Compound	Space group	Case	Method	Surface energy [J/m2]
tetragonal PbSrNb2O6 (lead strontium niobium oxide)	#121	(100)-oriented surface, 11.5 Å thick layer	GGA-PBE	0.90